Simulation summary

bare Rh(111) slab, surface Rh atom (bonded to 9 Rh, and to C and Al of the adsorbate; 0.2 Å above the adsorbate-free surface's top heavy atom; one of 2 alike) beside intact adsorbed AlHMe2, adsorption density 1.01 nm⁻² | r2SCAN+rVV10 (remark: at best metastable, as a reacted form is lower) | shortest bond length Rh-Rh 2.65 Å | longest bond length Rh-Rh 2.82 Å | bond length Rh-C (to the adsorbate) 2.15 Å | bond length Rh-Al (to the adsorbate) 2.46 Å
*CO2 → *CO + *O over Mo(110) | optB88-vdW//rev-vdW-DF2 (remark: not checked against measurements) | reaction energy (each species adsorbed separately) -1.51 eV
RuF5 on CsCl-type RuSi(110) terminated by both Ru and Si | RPBE//rev-vdW-DF2 (remark: the same calculation in rev-vdW-DF2 missed its lab check on binding energies; some starts fell apart, so it may be short-lived) | harmonic free energy of adsorption at 10 Pa (200 °C) -1.94 eV | harmonic free energy of adsorption at 10 Pa (300 °C) -1.70 eV | harmonic free energy of adsorption at 10 Pa (400 °C) -1.46 eV
amorphous SiO2 with 2.1 OSiMe3 and 2.1 OH per nm², C atom (in C2H4O2; bonded to 3 H and C) of reacted acetic acid (turned into C3H7O2 (with CH3 from the slab, on Si)), coverage 0.69 per nm² | r2SCAN ΔSCF on r2SCAN+rVV10 geometries (remark: not checked against measurements; one small patch, and a learned potential made the glass; the surface is metastable, as it has a lower form; other products may be lower) | core-level C 1s binding-energy shift (relative to C bonded to 3 H and C in gaseous AcOH) -1.89 eV | initial-state part of the C 1s shift (relative to C bonded to 3 H and C in gaseous AcOH) -0.99 eV | final-state (screening) part of the C 1s shift (relative to C bonded to 3 H and C in gaseous AcOH) -0.90 eV
amorphous In-Zn mixed oxide with a molar In-to-Zn ratio of 5:1, O atom (neighbours Zn at 2.02 Å (which has 4 O), In at 2.21 Å (6 O), In at 2.22 Å (6 O), In at 2.22 Å (6 O); 2.7 Å from the defect) at an O vacancy holding two H (charge +1; as two H on metals; the missing O was bonded to 3 In; nearest metals In at 2.1 Å, In at 2.1 Å, In at 2.2 Å, Zn at 3.3 Å and Zn at 3.4 Å) | r²SCAN (remark: a learned potential made the glass; the structure isn't a minimum in HSE06; this form is never the stable one in HSE06) | isotropic ¹⁷O hyperfine coupling -25.6 MHz | principal ¹⁷O hyperfine value (smallest in size) -10.5 MHz | principal ¹⁷O hyperfine value (middle in size) -10.8 MHz | principal ¹⁷O hyperfine value (largest in size) -55.6 MHz
cobalt disilicide (CoSi2) in Fm-3m, No. 225, vacancy-assisted W migration, substituting for Co, as a complex with a vacant Co site | RPBE on r2SCAN geometries (remark: not checked against measurements; an upper bound; a lower path may be missing; activation energies built on it missed their lab check) | migration barrier (in all three dimensions) 2.25 eV | top of the highest hop in which the guest moves (above the lowest guest-vacancy pair) 1.26 eV
the gas-phase ion-pair formation e⁻ + Ru(allyl)Br(CO) → Ru(allyl)(CO)⁺ + Br⁻ + e⁻ | r2SCAN-D4//ωB97X-D3(BJ) (remark: not checked against measurements) | thermochemical threshold energy at 0 K 7.35 eV
non-crystalline In–Ga–Zn oxide with [In]:[Ga]:[Zn] = 5:1:6, O atom (bonded to 3 In and 1 Zn; 2.58 Å from the defect) at an O vacancy holding one H (charge +1; as H on metal; the missing O was bonded to 1 In, 1 Ga and 1 Zn; nearest metals Zn at 1.8 Å, Ga at 2.0 Å, In at 2.7 Å, Zn at 3.3 Å and Zn at 3.4 Å) | LAK on r2SCAN geometries (remark: such values missed their lab check; a learned potential made the glass) | quadrupole coupling C_Q of ¹⁷O -1.25 MHz
amorphous Ga-Zn mixed oxide with a molar Ga-to-Zn ratio of 1:1, Ga atom (bonded to 4 O; 2.48 Å from the defect) at interstitial H (charge -1; as a hydroxyl; nearest metals Ga at 2.5 Å, Ga at 2.5 Å, Zn at 2.5 Å, Zn at 2.6 Å and Zn at 2.8 Å) | r²SCAN (remark: such values missed their lab check; a learned potential made the glass; metals trap two of the electrons, and in HSE06 such forms are almost never as stable as charge +1) | quadrupole coupling C_Q of ⁷¹Ga -18.4 MHz | field-gradient asymmetry η 0.88
IGZO (InGaZnO4) in P2/m, No. 10, vacancy-W pair (v_Zn–W_In), Ga and Zn ordered in rows, charge +2, spin 1/2, on the In site with 6 O at a mean 2.19 Å, about C1 symmetry, nucleus: Ga with 5 O at 1.87 to 2.18 Å, 1.87 Å from the atom with the most spin | HSE06 (remark: not fully relaxed) | quadrupole coupling eQVzz/h of ⁶⁹Ga -12.0 MHz | field-gradient asymmetry η 0.52 | net spin on the atom (in its Voronoi cell) -0.011 electrons | net s spin on the atom (in its PAW sphere) -0.006 electrons | net p spin on the atom (in its PAW sphere) -0.011 electrons | net d spin on the atom (in its PAW sphere) 0.001 electrons
hcp Zr (20-21)[1-210] symmetric tilt grain boundary | PBEsol (remark: not checked against measurements) | work of separation 3.33 J/m²
silicon-I, N-Sn pair (N_i–Sn_Si), charge +1, Cs symmetry, local vibrational mode: the 3rd highest of 3, mostly of atoms other than the defect's N | r²SCAN (remark: the structure may be metastable in r2SCAN) | isotope shift of the harmonic wavenumber (¹⁵N in place of ¹⁴N at the defect's N) -0.4 cm-1